Computed values

BaGdO3 (space group #167), neutral Gd monovacancy, 30-atom supercell, referenced to the pure elements / PBEsol / formation energy 13.29 eV
Mg2Zn2S3Se (space group #160), Ga substitutional on Zn (next to 4 S), 1/8 substitution / LDA (remark: doubtful: the moment doesn't fit the electron count, so bands are partly filled on this k-mesh) / calculated widest gap near the Fermi level 1.085 eV / calculated gap between filled and empty levels 0.000 eV
In5Ga2As7 (space group #1), Ge substitutional on As (site 7 of 7), 1/14 substitution / HSE06 / calculated widest gap near the Fermi level 0.394 eV / calculated gap between filled and empty levels 0.000 eV
Cd6ZnS2Se5 (space group #160), neutral Zn on the Cd site (site 1 of 6), 42-atom supercell, referenced to the pure elements / r²SCAN / formation energy -0.16 eV